Computed values

Calculations on aqueous-phase Hf–O bond breaking by HF in the Hf(OH)3-OY(OH)2(H2O) cluster modelling doped or mixed-composition HfO2 (3 additional explicit water molecules, 1 M etchant, pathway in which the metal first binds the incoming group) with ωB97M-V/SMD//B3LYP-D4 (remark: this method missed its lab check; includes the metal's uptake of water; the metal may hold too few waters; forms with a further bridge, which can be much lower, were left out) yield a Gibbs energy of the second transition state relative to the separated reactants (Hf-O breaks and H transfer, 25 °C) of -104.9 kJ/mol. Calculations on Zr–O bond cleavage in Zr(OH)3-OZr(OH)3 (a cluster model of ZrO2) by H3PO4 in aqueous solution (3 additional explicit water molecules, 1 M etchant, pathway in which the metal first binds the incoming group) with ωB97M-V/SMD//B3LYP-D4 (remark: this method missed its lab check; includes the metal's uptake of water; the metal may hold too few waters; forms with a further bridge, which can be much lower, were left out) yield a Gibbs energy of the second transition state relative to the separated reactants (H transfer, 25 °C) of -111.9 kJ/mol and a Gibbs energy of the third transition state relative to the separated reactants (Zr-O breaks, 25 °C) of -84.4 kJ/mol.